Calculated properties

When orthorhombic GaMg (Cmcm, No. 63) is calculated with DFT-r2SCAN, the imaginary part of the dielectric constant due to interband transitions at 0.5 eV is 13, the imaginary part of the dielectric constant due to interband transitions at 0.75 eV is 8.8, the imaginary part of the dielectric constant due to interband transitions at 1 eV is 8.7, the imaginary part of the dielectric constant due to interband transitions at 1.25 eV is 8.5, the imaginary part of the dielectric constant due to interband transitions at 1.5 eV is 8.9 and the imaginary part of the dielectric constant due to interband transitions at 2 eV is 21.

We ran DFT-r2SCAN on trigonal AlPtPdY (P-3m1, No. 164) and found that its incompressibility is 123 GPa.

We ran DFT-r2SCAN on monoclinic Mo2Ca2Si2C (C2/m, No. 12) and found that its mean Ca Bader volume is 13.3 Å³, its mean Mo Bader volume is 18.1 Å³, its mean Si Bader volume is 24.1 Å³ and its mean C Bader volume is 16.7 Å³.

We ran r2SCAN shifted to the HSE06 gap on orthorhombic Y(CO3)(OH) and found that its n_∞ is 1.73, its high-frequency dielectric constant is 2.99, its n at 589 nm is 1.75, its long-wavelength Δn is 0.062, its Δn at 589 nm is 0.065 and its V-number is 63.